Computed values

crystal & system & method & remark & result \\
\hline
benzaldehyde adsorbed on amorphous SiO2 with 4.1 F per nm² & associative (non-dissociative) adsorption at 0.69 nm⁻² & r2SCAN+rVV10 & one small patch, and a learned potential made the glass; the surface is metastable, as it has a lower form & surface distortion energy 0.10 eV; E(adsorbate in adsorbed geometry) − E(relaxed free adsorbate) 0.02 eV; E$_{int}$ between the deformed adsorbate and surface -0.94 eV; dispersion component of the adsorption energy from the nonlocal correlation functional -0.54 eV \\
octafluorocyclobutane adsorbed on Mo(110), with half a layer of O in threefold hollows (2×1) & associative (non-dissociative) adsorption at 0.89 nm⁻² & r2SCAN+rVV10 & - & surface distortion energy 0.00 eV; E(adsorbate in adsorbed geometry) − E(relaxed free adsorbate) 0.01 eV; E$_{int}$ between the deformed adsorbate and surface -0.50 eV; dispersion component of the adsorption energy from the nonlocal correlation functional -0.36 eV \\
ZnEt2 adsorbed on amorphous Si2N2O with 1.7 NH2, 3.4 OH and 3.4 NH per nm² & associative (non-dissociative) adsorption at 0.85 nm⁻² & r2SCAN+rVV10 & one small patch, and a learned potential made the glass; the surface is metastable, as it has a lower form & surface distortion energy 0.11 eV; E(adsorbate in adsorbed geometry) − E(relaxed free adsorbate) 0.10 eV; E$_{int}$ between the deformed adsorbate and surface -1.03 eV; dispersion component of the adsorption energy from the nonlocal correlation functional -0.43 eV \\
ZnMe2 adsorbed on hydroxylated wurtzite ZnO(10-10), with 3.0 terminal OH, 3.0 bridging OH and 3.0 H2O per nm² & associative (non-dissociative) adsorption at 0.75 nm⁻² & r2SCAN+rVV10 & - & surface distortion energy 0.25 eV; E(adsorbate in adsorbed geometry) − E(relaxed free adsorbate) 0.08 eV; E$_{int}$ between the deformed adsorbate and surface -0.95 eV; dispersion component of the adsorption energy from the nonlocal correlation functional -0.29 eV \\
(3-aminopropyl)triethoxysilane adsorbed on hydroxylated monoclinic ZrO2(-111), with 4.5 bridging OH per nm² & coverage 0.75 per nm², intact & r2SCAN+rVV10 & a bond of the surface opens & surface distortion energy 0.44 eV; E(adsorbate in adsorbed geometry) − E(relaxed free adsorbate) 0.11 eV; E$_{int}$ between the deformed adsorbate and surface -2.71 eV; dispersion component of the adsorption energy from the nonlocal correlation functional -0.69 eV \\
C$_2$H$_4$ adsorbate on a clean AlN(10$\bar{1}$0) substrate & associative (non-dissociative) adsorption at 1.08 nm⁻² & r2SCAN+rVV10 & - & surface distortion energy 0.73 eV; E(adsorbate in adsorbed geometry) − E(relaxed free adsorbate) 2.43 eV; E$_{int}$ between the deformed adsorbate and surface -4.86 eV; dispersion component of the adsorption energy from the nonlocal correlation functional -0.21 eV; adsorption ΔZPE 0.10 eV; highest normal-mode wavenumber of the adsorbate in the harmonic approximation 3082 1/cm \\
ZrCl4 adsorbed on Si(100)-(2×1), with one F on each dimer atom & coverage 0.85 per nm², intact & r2SCAN+rVV10 & at best metastable, as a reacted form is lower in r2SCAN+rVV10 & surface distortion energy 0.12 eV; E(adsorbate in adsorbed geometry) − E(relaxed free adsorbate) 0.09 eV; E$_{int}$ between the deformed adsorbate and surface -0.89 eV; dispersion component of the adsorption energy from the nonlocal correlation functional -0.47 eV; adsorption ΔZPE 0.02 eV; highest normal-mode wavenumber of the adsorbate in the harmonic approximation 419 1/cm \\
AlHMe2 adsorbed on Si0.5Ge0.5(100)-(2×1), with one H on each dimer atom & coverage 0.82 per nm², intact & r2SCAN+rVV10 & one random arrangement of the alloy & surface distortion energy 0.03 eV; E(adsorbate in adsorbed geometry) − E(relaxed free adsorbate) 0.02 eV; E$_{int}$ between the deformed adsorbate and surface -0.76 eV; dispersion component of the adsorption energy from the nonlocal correlation functional -0.32 eV \\
atomic O adsorbed on fluorinated rutile TiO2(110), with 5.2 terminal F and 5.2 bridging F per nm² & surface coverage 0.87 /nm² & r2SCAN+rVV10 & the surface is metastable, as it has a lower form & surface distortion energy 1.45 eV; E$_{int}$ between the deformed adsorbate and surface -2.80 eV; dispersion component of the adsorption energy from the nonlocal correlation functional -0.15 eV; adsorption ΔZPE 0.10 eV; highest normal-mode wavenumber of the adsorbate in the harmonic approximation 959 1/cm \\
bis(hexafluoroacetylacetonato)copper adsorbed on bare Cu(111) & coverage 0.67 per nm², intact & r2SCAN+rVV10 & partly dissociated, with a bond stretched by over 18% & surface distortion energy 0.16 eV; E(adsorbate in adsorbed geometry) − E(relaxed free adsorbate) 2.66 eV; E$_{int}$ between the deformed adsorbate and surface -4.84 eV; dispersion component of the adsorption energy from the nonlocal correlation functional -1.15 eV \\
MeNH2 adsorbed on bare Ge(100), with buckled dimers (p(2×2)) & associative (non-dissociative) adsorption at 0.78 nm⁻² & r2SCAN+rVV10 & - & surface distortion energy 0.10 eV; E(adsorbate in adsorbed geometry) − E(relaxed free adsorbate) 0.02 eV; E$_{int}$ between the deformed adsorbate and surface -1.63 eV; dispersion component of the adsorption energy from the nonlocal correlation functional -0.21 eV \\
AlCl3 adsorbed on OH-terminated amorphous Ta2O5 (4.7 OH nm⁻²) & coverage 0.79 per nm², intact & r2SCAN+rVV10 & partly dissociated, with a bond stretched by over 18%; one small patch, and a learned potential made the glass; the surface is metastable, as it has a lower form & surface distortion energy 1.99 eV; E(adsorbate in adsorbed geometry) − E(relaxed free adsorbate) 2.48 eV; E$_{int}$ between the deformed adsorbate and surface -7.10 eV; dispersion component of the adsorption energy from the nonlocal correlation functional -0.45 eV; adsorption ΔZPE 0.04 eV; highest normal-mode wavenumber of the adsorbate in the harmonic approximation 596 1/cm \\